DFT-r2SCAN gives Ag2Au4Al (Cmmm, #65) an Ag-4d N(EF) per eV per Ag atom of 0.032, an Au-5d N(EF) per eV per Au atom of 0.078 and an Al-3p N(EF) per eV per Al atom of 0.21. DFT-r2SCAN predicts that Co2RhSe6 (C2/m, #12) has a Co-3d N(EF) per eV per Co atom of 0.32, a Rh-4d N(EF) per eV per Rh atom of 0.34 and a Se-4p N(EF) per eV per Se atom of 0.14. DFT-r2SCAN predicts that Sc2ZrAl2 (Cmcm, #63) has a Sc-3d N(EF) per eV per Sc atom of 0.27, a Zr-4d N(EF) per eV per Zr atom of 0.43 and an Al-3p N(EF) per eV per Al atom of 0.15. r2SCAN+rVV10 gives GaZr2Te4 (P2/m, #10) a Ga-4s N(EF) per eV per Ga atom of 0.037, a Ga-4p N(EF) per eV per Ga atom of 0.16, a Zr-4d N(EF) per eV per Zr atom of 1.00, a Te-5s N(EF) per eV per Te atom of 0.007 and a Te-5p N(EF) per eV per Te atom of 0.11. DFT-r2SCAN predicts that MgPt2Ge (Cmcm, #63) has a Pt-5d N(EF) per eV per Pt atom of 0.16, a Ge-4s N(EF) per eV per Ge atom of 0.057 and a Ge-4p N(EF) per eV per Ge atom of 0.27. DFT-r2SCAN predicts that Sr2Mg3Cd (R-3m) has a Sr-4d N(EF) per eV per Sr atom of 1.18 and a Cd-4d N(EF) per eV per Cd atom of 0.006. DFT-r2SCAN predicts that La4Al13 (C2/m) has a La-5d N(EF) per eV per La atom of 0.44, a La-4f N(EF) per eV per La atom of 0.063 and an Al-3p N(EF) per eV per Al atom of 0.17. DFT-r2SCAN gives Y3Mg4 (I4/mmm, #139) an Y-4d N(EF) per eV per Y atom of 1.32.